amorphous-phase InGaZnO4, O atom (neighbours Ga at 1.83 Å (which has 4 O), Ga at 1.92 Å (4 O), In at 2.28 Å (4 O); 2.8 Å from the defect) at an O vacancy (charge 0; the missing O was bonded to 2 In and 2 Ga; nearest metals In at 1.6 Å, Ga at 2.0 Å, Ga at 2.4 Å, In at 2.6 Å and Zn at 2.9 Å) by LAK on r2SCAN geometries (remark: such values missed their lab check; a learned potential made the glass) -> quadrupole coupling C_Q of ¹⁷O 4.29 MHz, field-gradient asymmetry η 0.55
amorphous 4:2:3 indium-gallium-zinc oxide, O atom (bonded to 1 In and 2 Ga; 2.59 Å from the defect) at interstitial H (charge +1; as a hydroxyl; nearest metals Ga at 2.4 Å, In at 2.7 Å, Ga at 2.8 Å, In at 2.8 Å and In at 2.8 Å) by r²SCAN (remark: such values missed their lab check; a learned potential made the glass) -> quadrupole coupling C_Q of ¹⁷O 5.97 MHz, field-gradient asymmetry η 0.14
amorphous 3:1:2 indium-gallium-zinc oxide, O atom (bonded to 2 In, 1 Ga and 1 Zn; 3.37 Å from the defect) at an O vacancy holding one H (charge +1; as H on metal; the missing O was bonded to 4 In; nearest metals In at 2.1 Å, In at 2.3 Å, In at 2.3 Å, In at 2.5 Å and Ga at 3.5 Å) by r²SCAN (remark: such values missed their lab check; a learned potential made the glass) -> quadrupole coupling C_Q of ¹⁷O 2.40 MHz, field-gradient asymmetry η 0.49
amorphous 1:1:2 indium-gallium-zinc oxide, O atom (bonded to 1 In, 1 Ga and 1 Zn; 2.75 Å from the defect) at interstitial H (charge +1; as a hydroxyl; nearest metals Zn at 2.5 Å, Zn at 2.6 Å, In at 2.7 Å, In at 2.8 Å and Ga at 2.9 Å) by r²SCAN (remark: such values missed their lab check; a learned potential made the glass; includes a lasting rearrangement of the glass) -> quadrupole coupling C_Q of ¹⁷O 5.09 MHz, field-gradient asymmetry η 0.23
amorphous In-Ga-Zn oxide (In:Ga:Zn = 5:1:6), O atom (bonded to 1 In and 2 Zn; 3.73 Å from the defect) at interstitial H (charge -1; as a hydroxyl; nearest metals Zn at 2.4 Å, Zn at 2.5 Å, In at 2.5 Å, Zn at 2.5 Å and In at 2.9 Å) by LAK on r2SCAN geometries (remark: such values missed their lab check; a learned potential made the glass; metals trap two of the electrons, and in HSE06 such forms are almost never as stable as charge +1; includes a lasting rearrangement of the glass) -> quadrupole coupling C_Q of ¹⁷O 3.93 MHz
amorphous In-Ga-Zn oxide (In:Ga:Zn = 2:2:1), O atom (bonded to 1 In and 2 Ga; 3.12 Å from the defect) at interstitial H (charge +1; as a hydroxyl; nearest metals Ga at 2.3 Å, Ga at 2.5 Å, Ga at 2.6 Å, In at 2.7 Å and In at 3.5 Å) by LAK on r2SCAN geometries (remark: such values missed their lab check; a learned potential made the glass; includes a lasting rearrangement of the glass) -> quadrupole coupling C_Q of ¹⁷O 4.65 MHz
amorphous 1:1:4 indium-gallium-zinc oxide, O atom (bonded to 1 Ga and 3 Zn at 1.81 to 2.23 Å), quenched structure 1, no defects by r²SCAN (remark: such values missed their lab check; a learned potential made the glass) -> quadrupole coupling C_Q of ¹⁷O -2.26 MHz, field-gradient asymmetry η 0.85
amorphous-phase Ga2O3, O atom (bonded to 3 Ga at 1.83 to 2.05 Å), quenched structure 1, no defects by r2SCAN with semicore states (remark: such values missed their lab check; a learned potential made the glass) -> quadrupole coupling C_Q of ¹⁷O -5.20 MHz